Relaxed structures from a DFT study of CdS (F-43m); in tension along [111]

They can include metastable forms, forms that only their symmetry keeps from distorting, and reference structures, such as a clean host or a free molecule. Many lattices were held, and may come from another functional.

The crystal (CdS), relaxed in r2SCAN with its tensile strain held at 1% and its other strains free:
{"group": "R3m", "cell": {"a": 4.141, "c": 10.278}, "sites": [["Cd", "3a", 0, 0, 0.0009], ["S", "3a", 0, 0, 0.2491]]}

The crystal (CdS), relaxed in r2SCAN with its tensile strain held at 2.5% and its other strains free:
{"group": "R3m", "cell": {"a": 4.122, "c": 10.431}, "sites": [["Cd", "3a", 0, 0, 0.0023], ["S", "3a", 0, 0, 0.2477]]}

The crystal (CdS), relaxed in r2SCAN with its tensile strain held at 5% and its other strains free:
{"group": "R3m", "cell": {"a": 4.091, "c": 10.685}, "sites": [["Cd", "3a", 0, 0, 0.0042], ["S", "3a", 0, 0, 0.2458]]}

The crystal (CdS), relaxed in r2SCAN with its tensile strain held at 7.5% and its other strains free:
{"group": "R3m", "cell": {"a": 4.063, "c": 10.94}, "sites": [["Cd", "3a", 0, 0, 0.0057], ["S", "3a", 0, 0, 0.2443]]}

The crystal (CdS), relaxed in r2SCAN with its tensile strain held at 10% and its other strains free:
{"group": "R3m", "cell": {"a": 4.039, "c": 11.194}, "sites": [["Cd", "3a", 0, 0, 0.0067], ["S", "3a", 0, 0, 0.2433]]}

The crystal (CdS), relaxed in r2SCAN with its tensile strain held at 12.5% and its other strains free:
{"group": "R3m", "cell": {"a": 4.019, "c": 11.449}, "sites": [["Cd", "3a", 0, 0, 0.0072], ["S", "3a", 0, 0, 0.2428]]}

The crystal (CdS), relaxed in r2SCAN with its tensile strain held at 15% and its other strains free:
{"group": "R3m", "cell": {"a": 4.011, "c": 11.703}, "sites": [["Cd", "3a", 0, 0, 0.0065], ["S", "3a", 0, 0, 0.2435]]}

The crystal (CdS), relaxed in r2SCAN with its tensile strain held at 20% and its other strains free:
{"group": "R3m", "cell": {"a": 4.048, "c": 12.212}, "sites": [["Cd", "3a", 0, 0, 0.0012], ["S", "3a", 0, 0, 0.7488]]}

The crystal (CdS), relaxed in r2SCAN with its tensile strain held at 18.75% and its other strains free:
{"group": "R3m", "cell": {"a": 4.025, "c": 12.085}, "sites": [["Cd", "3a", 0, 0, 0.0023], ["S", "3a", 0, 0, 0.2477]]}

The crystal (CdS), relaxed in r2SCAN with its tensile strain held at 18.12% and its other strains free:
{"group": "R3m", "cell": {"a": 4.018, "c": 12.021}, "sites": [["Cd", "3a", 0, 0, 0.0035], ["S", "3a", 0, 0, 0.2465]]}

The crystal (CdS), relaxed in r2SCAN with its tensile strain held at 17.5% and its other strains free:
{"group": "R3m", "cell": {"a": 4.015, "c": 11.957}, "sites": [["Cd", "3a", 0, 0, 0.0042], ["S", "3a", 0, 0, 0.2458]]}

The crystal (CdS), relaxed in r2SCAN with its tensile strain held at 16.68% and its other strains free:
{"group": "R3m", "cell": {"a": 4.01, "c": 11.874}, "sites": [["Cd", "3a", 0, 0, 0.0053], ["S", "3a", 0, 0, 0.2447]]}

The crystal (CdS), relaxed in PBEsol with its tensile strain held at 1% and its other strains free:
{"group": "R3m", "cell": {"a": 4.106, "c": 10.191}, "sites": [["Cd", "3a", 0, 0, 0.9991], ["S", "3a", 0, 0, 0.7509]]}

The crystal (CdS), relaxed in PBEsol with its tensile strain held at 2.5% and its other strains free:
{"group": "R3m", "cell": {"a": 4.087, "c": 10.342}, "sites": [["Cd", "3a", 0, 0, 0.0023], ["S", "3a", 0, 0, 0.2477]]}

The crystal (CdS), relaxed in PBEsol with its tensile strain held at 5% and its other strains free:
{"group": "R3m", "cell": {"a": 4.056, "c": 10.594}, "sites": [["Cd", "3a", 0, 0, 0.0042], ["S", "3a", 0, 0, 0.2458]]}

The crystal (CdS), relaxed in PBEsol with its tensile strain held at 7.5% and its other strains free:
{"group": "R3m", "cell": {"a": 4.028, "c": 10.847}, "sites": [["Cd", "3a", 0, 0, 0.0058], ["S", "3a", 0, 0, 0.2442]]}

The crystal (CdS), relaxed in PBEsol with its tensile strain held at 10% and its other strains free:
{"group": "R3m", "cell": {"a": 4.003, "c": 11.099}, "sites": [["Cd", "3a", 0, 0, 0.0069], ["S", "3a", 0, 0, 0.2431]]}

The crystal (CdS), relaxed in PBEsol with its tensile strain held at 12.5% and its other strains free:
{"group": "R3m", "cell": {"a": 3.982, "c": 11.351}, "sites": [["Cd", "3a", 0, 0, 0.9925], ["S", "3a", 0, 0, 0.7575]]}

The crystal (CdS), relaxed in PBEsol with its tensile strain held at 15% and its other strains free:
{"group": "R3m", "cell": {"a": 3.972, "c": 11.603}, "sites": [["Cd", "3a", 0, 0, 0.993], ["S", "3a", 0, 0, 0.757]]}

The crystal (CdS), relaxed in PBEsol with its tensile strain held at 20% and its other strains free:
{"group": "R3m", "cell": {"a": 4.008, "c": 12.108}, "sites": [["Cd", "3a", 0, 0, 0.0001], ["S", "3a", 0, 0, 0.7499]]}

The crystal (CdS), relaxed in PBEsol with its tensile strain held at 18.75% and its other strains free:
{"group": "R3m", "cell": {"a": 3.984, "c": 11.982}, "sites": [["Cd", "3a", 0, 0, 0.9967], ["S", "3a", 0, 0, 0.7533]]}

The crystal (CdS), relaxed in PBEsol with its tensile strain held at 17.5% and its other strains free:
{"group": "R3m", "cell": {"a": 3.975, "c": 11.856}, "sites": [["Cd", "3a", 0, 0, 0.9949], ["S", "3a", 0, 0, 0.7551]]}

The crystal (CdS), relaxed in PBEsol with its tensile strain held at 16.25% and its other strains free:
{"group": "R3m", "cell": {"a": 3.971, "c": 11.729}, "sites": [["Cd", "3a", 0, 0, 0.0063], ["S", "3a", 0, 0, 0.2437]]}

The crystal (CdS), relaxed in PBEsol with its tensile strain held at 18.12% and its other strains free:
{"group": "R3m", "cell": {"a": 3.979, "c": 11.918}, "sites": [["Cd", "3a", 0, 0, 0.0043], ["S", "3a", 0, 0, 0.2457]]}

The crystal (CdS), relaxed in RPBE with its tensile strain held at 1% and its other strains free:
{"group": "R3m", "cell": {"a": 4.236, "c": 10.51}, "sites": [["Cd", "3a", 0, 0, 0.0008], ["S", "3a", 0, 0, 0.2492]]}

The crystal (CdS), relaxed in RPBE with its tensile strain held at 2.5% and its other strains free:
{"group": "R3m", "cell": {"a": 4.22, "c": 10.666}, "sites": [["Cd", "3a", 0, 0, 0.0018], ["S", "3a", 0, 0, 0.2482]]}

The crystal (CdS), relaxed in RPBE with its tensile strain held at 5% and its other strains free:
{"group": "R3m", "cell": {"a": 4.195, "c": 10.926}, "sites": [["Cd", "3a", 0, 0, 0.0032], ["S", "3a", 0, 0, 0.2468]]}

The crystal (CdS), relaxed in RPBE with its tensile strain held at 7.5% and its other strains free:
{"group": "R3m", "cell": {"a": 4.173, "c": 11.186}, "sites": [["Cd", "3a", 0, 0, 0.996], ["S", "3a", 0, 0, 0.754]]}

The crystal (CdS), relaxed in RPBE with its tensile strain held at 10% and its other strains free:
{"group": "R3m", "cell": {"a": 4.158, "c": 11.446}, "sites": [["Cd", "3a", 0, 0, 0.9962], ["S", "3a", 0, 0, 0.7538]]}

The crystal (CdS), relaxed in RPBE with its tensile strain held at 15% and its other strains free:
{"group": "R3m", "cell": {"a": 4.165, "c": 11.967}, "sites": [["Cd", "3a", 0, 0, 0.9985], ["S", "3a", 0, 0, 0.2515]]}

The crystal (CdS), relaxed in RPBE with its tensile strain held at 13.75% and its other strains free:
{"group": "R3m", "cell": {"a": 4.155, "c": 11.837}, "sites": [["Cd", "3a", 0, 0, 0.001], ["S", "3a", 0, 0, 0.249]]}

The crystal (CdS), relaxed in RPBE with its tensile strain held at 12.5% and its other strains free:
{"group": "R3m", "cell": {"a": 4.153, "c": 11.707}, "sites": [["Cd", "3a", 0, 0, 0.9976], ["S", "3a", 0, 0, 0.7524]]}
